DFT results

* Ca-Au compound Ca₅Au₃ [No. 140], (101) surface, Ca-terminated, with Ca and Au beneath: DFT (r2SCAN) work function 2.73 eV
* GdNiGe3 [Cmmm], (010) surface, ending in 2 Ge over Ni: DFT (r2SCAN) work function 5.24 eV
* CsCl-type FeRh(100) surface, Rh-terminated, with Fe beneath: DFT (r2SCAN) work function 4.25 eV
* LaMg3 [Fm-3m], (110) surface, ending in LaMg3 over LaMg3: DFT (r2SCAN) work function 3.58 eV
* Ru-Zn compound RuZn₃ [No. 139], (001) surface, Zn-terminated, with Ru beneath: DFT (r2SCAN) work function 4.45 eV
* Sr-Ca-Mg compound SrCa₃Mg₈ [No. 160], (101̄1) surface, Sr-terminated, with 3 Mg beneath: DFT (r2SCAN) work function 2.99 eV
* strontium niobium oxide Sr₆Nb₇O₂₁ [No. 148], (213̄1) surface, Nb₇O₁₄-terminated, with Sr₆O₇ beneath: DFT (r2SCAN) work function 2.25 eV
* yttrium ruthenium phosphide YRu₄P₁₂ [No. 204], (211) surface, P-terminated, with YRu₂ beneath: DFT (r2SCAN) work function 4.16 eV
* Li-Rh-Ga compound LiRhGa₂ [No. 225], (111) surface, terminated by half a plane of Li, with Ga beneath: DFT (r2SCAN) work function 3.56 eV
* titanium nitride Ti₃N [No. 167], (0001) surface, terminated by 3 Ti, with N beneath: DFT (r2SCAN) work function 4.56 eV
* A15 Nb₃Bi(100) surface, Nb-terminated, with Nb₂Bi beneath: DFT (r2SCAN) work function 3.59 eV
* Ti-Fe-Pt compound TiFePt₂ [No. 139], (101) surface, terminated by half a plane of Ti, with Pt beneath: DFT (r2SCAN) work function 3.74 eV
* Sc2Mo3Ge4 [Pnma], (001) surface, ending in 2 Sc over Mo2Ge: DFT (r2SCAN) work function 3.69 eV
* Sr-Ag-Al compound SrAg₂Al₃ [No. 191], (0001) surface, SrAg₂-terminated, with 3 Al beneath: DFT (r2SCAN) work function 3.58 eV
* B2 ZrCo(111) surface [No. 221], terminated by half a plane of Zr, with Co beneath: DFT (r2SCAN) work function 3.16 eV
* Sc₅Sb₄Te(010) surface [No. 71], Sc₅Sb₄Te-terminated, with Sc₅Sb₄Te beneath: r²SCAN+rVV10 work function 3.93 eV
* Ti-Co compound Ti₂Co [No. 227], (110) surface, Ti₂Co-terminated, with Ti beneath: DFT (r2SCAN) work function 3.86 eV
* Nb-Co-Ru-Zn compound NbCoRuZn [No. 216], (111) surface, terminated by half a plane of Co, with Nb beneath: DFT (r2SCAN) work function 3.96 eV
* MnAu4 [I4/m], (101) surface, ending in Au over Au and Mn: DFT (r2SCAN) work function 4.82 eV
* yttrium indium nitride Y₆In₂N [No. 225], (111) surface, Y₃In-terminated, with N beneath: DFT (r2SCAN) work function 3.58 eV
* Y-Pt-In compound YPt₂In [No. 194], (0001) surface, Pt-terminated, with In beneath: DFT (r2SCAN) work function 4.54 eV
* Ca-Zn-Sn compound CaZnSn [No. 194], (101̄0) surface, terminated by half a plane of Ca, with ZnSn beneath: DFT (r2SCAN) work function 2.45 eV
* neodymium aluminum germanide Nd₂AlGe₆ [No. 12], (111̄) surface, terminated by half a plane of Ge, with Al beneath: DFT (r2SCAN) work function 4.06 eV
* Pd3Tl2S2 [R-3m], (10-11) surface, ending in half a plane of PdTl over S: DFT (r2SCAN) work function 4.74 eV
* Cu₂SiTe₃(011) surface [No. 44], terminated by half a plane of Cu, with Te and Si beneath: r²SCAN+rVV10 work function 4.47 eV
* quadruple perovskite SrCu₃Fe₄O₁₂(100) surface, terminated by 4 O, with 4 Fe beneath: DFT (r2SCAN) work function 6.02 eV
* Mn-Co-Al compound Mn₂CoAl [No. 216], (111) surface, terminated by half a plane of Mn, with Mn and Co beneath: DFT (r2SCAN) work function 3.73 eV
* yttrium nickel boride YNiB₄ [No. 139], (110) surface, B-terminated, with B and Y beneath: DFT (r2SCAN) work function 3.93 eV
* anti-Th3P4-type Tb₄Bi₃(211) surface, terminated by half a plane of Tb, with Tb and Bi beneath: r²SCAN+rVV10 work function 2.93 eV
* Y-Mg-In compound YMgIn [No. 189], (0001) surface, Mg₃In₂-terminated, with Y₃In beneath: DFT (r2SCAN) work function 3.88 eV
* potassium cadmium arsenide KCd₄As₃ [No. 166], (0001) surface, terminated by half a plane of K, with As beneath: r²SCAN+rVV10 work function 1.56 eV
* chromium phosphide CrP [No. 62], (100) surface, P-terminated, with Cr beneath: DFT (r2SCAN) work function 5.45 eV